Ga₃PdSr (I4mm, tetragonal) (on the lattice of SrPdAl3) was studied in r²SCAN, where its DOS near EF (about ±0.2 eV) equals 0.395 states/eV per atom, its ħω_p (directional average) equals 5.747 eV, its bare in-plane plasma frequency ωp,ab equals 5.981 eV, its Drude ħω_p (c-axis component) equals 5.247 eV, its directionally averaged resistivity–mean free path product equals 12.59 10⁻¹⁶ Ω m² and its bulk resistivity × MFP, basal plane equals 11.32 10⁻¹⁶ Ω m².

Pb₂Na₂S₃ (C2/m, monoclinic) (-0.75% uniaxial strain along [001]) was studied in PET-OMAD-S (machine-learned potential), where its mean atomic volume equals 28.2 A^3/atom.

Ru5Cu3 (Amm2) was studied in r²SCAN+SOC, where its DOS near EF (about ±0.2 eV) equals 1.073 states/eV per atom.

Within AM05, ZnSc₂La (P4/mmm, tetragonal) (remark: doubtful) is found to have a Fermi velocity averaged over the Fermi surface of 2.780 10⁵ m/s.

ordered CsLiTe₀.₇₅Se₀.₂₅ (I4mm, tetragonal) was studied in GGA-PBEsol, where its static dielectric constant ε0 equals 9.2.

Sn3Ge3Se2Te4 (Cm) was studied in AM05, where its mean atomic volume equals 27.3 A^3/atom.

Within vdW-DF-cx, Hf2N2S (P-3m1) (+1.5% uniaxial strain along [0001]) is found to have an E_strain of 2.190 meV/atom and a uniaxial stress (+ tensile, − compressive) of 3.341 GPa.

Ta₂O₅ (Cmmm, orthorhombic) (started as P2/m) was studied in r²SCAN (remark: without LO-TO splitting), where its highest-frequency Γ mode without LO–TO splitting equals 859 cm⁻¹.

Within r²SCAN, SnMo3S5Te3 (P3m1) (remark: doubtful: it includes the strain energy of another functional's geometry) is found to have a formation energy per atom of -0.51 eV/atom.

AgBa₂ (I4/mcm, tetragonal) (on the lattice of Ca2Ag) was studied in HSE (remark: without LO-TO splitting), where its highest-frequency Γ mode without LO–TO splitting equals 132 cm⁻¹.

MgScY (I4mm) was studied in HSE, where its mean atomic volume equals 26.8 A^3/atom.

BiK₂IO₆ (Fm3̄m, cubic) was studied in GGA-PBEsol (remark: doubtful: two programs disagree under PBEsol), where its formation energy per atom equals -1.21 eV/atom.

Within r²SCAN, MnSr₂O₂Cl₂ (I4/mmm, tetragonal) (-1.6% uniaxial strain along [001]) is found to have a maximum site-projected spin moment of 4.241 μB, an E_strain of 1.185 meV/atom and a uniaxial stress (+ tensile, − compressive) of -1.343 GPa.

Na2InBiCl6 (R3) was studied in GGA-PBEsol, where its formation energy per atom equals -1.32 eV/atom.

Ir2P2TeS (P21) was studied in r²SCAN, where its formation energy per atom equals -0.64 eV/atom.

ordered Cs₀.₅Rb₀.₅MgAs (P4mm, tetragonal) was studied in vdW-DF3-opt1, where its lowest zone-center optical phonon frequency (negative if imaginary) equals 64.46 cm⁻¹.

Within r²SCAN, In2Ga4AlP7 (Imm2) (-2% uniaxial strain along [100]) is found to have a static dielectric constant ε0 of 11.5.

Within rVV10, HPbSeCl (C2/m, monoclinic) (+3% biaxial strain in the (001) plane, other dimensions held) is found to have a lowest zone-center optical phonon frequency (negative if imaginary) of 27.68 cm⁻¹.

Within OFR2, TaScB₄ (P6/mmm, hexagonal) is found to have a mean atomic volume of 9.4 A^3/atom.

HgCd₂S₃ (Imm2, orthorhombic) was studied in GGA-PBEsol (remark: without LO-TO splitting), where its highest-frequency Γ mode without LO–TO splitting equals 291 cm⁻¹.

GaAgCl₃Br (P1, triclinic) (+1% uniaxial strain along [100]) was studied in HSE06+BSE, where its binding energy E_bind of the lowest momentum-direct exciton equals 1.241 eV, its excitation energy of the lowest-lying bright excitonic state equals 3.501 eV and its n_BSE(589 nm) equals 1.860.

CaO₂ (Cmcm, orthorhombic) was studied in HSE06+BSE, where its binding energy E_bind of the lowest momentum-direct exciton equals 2.707 eV.

Zn₂SnCdTe₄ (C2/m, monoclinic) (+3% biaxial strain in the (010) plane) was studied in PET-OMat-S (machine-learned potential), where its E_strain equals 9.946 meV/atom and its average in-plane stress (σxx + σyy)/2 (tensile > 0) equals 1.841 GPa.

ZnMoSe4 (P2/c) was studied in PET-MAD-S 1.6 (machine-learned potential), where its mean atomic volume equals 22.2 A^3/atom.

Within PET-OMat-S (machine-learned potential), ordered In₀.₅Ga₁.₅S₂Te (P1, triclinic) is found to have a transverse elastic wave velocity in the polycrystal of 1.977 km/s and an elastic Debye temperature θD of 213.9 K.

InScKCsCl₆ (R3, rhombohedral) was studied in MACE-MPA-0 (machine-learned potential), where its mean atomic volume equals 33.5 A^3/atom.

WHfTiO6 (P312) was studied in rMS-RPBEl, where its calculated energy gap equals 0.00 eV.

TiV3NiZn (I4/mmm) was studied in HSEsol, where its mean atomic volume equals 13.0 A^3/atom.

Within HISS+SOC, Ga₂BAs₂Sb (Imm2, orthorhombic) is found to have a calculated energy gap of 1.50 eV.

Cu₈Ir (I4/mmm, tetragonal) (+0.75% uniaxial strain along [110]) was studied in r²SCAN, where its lowest zone-center optical phonon frequency (negative if imaginary) equals 123.6 cm⁻¹.

Cs₃TeO₄F (P4̄3m, cubic) (+3% biaxial strain in the (111) plane) was studied in HSE, where its calculated energy gap equals 5.01 eV.

Within MS-B86bl, Al₂In₃N₄As (R3m, rhombohedral) (-2% biaxial strain in the (10-10) plane) is found to have a DOS near EF (about ±0.2 eV) of 0.050 states/eV per atom.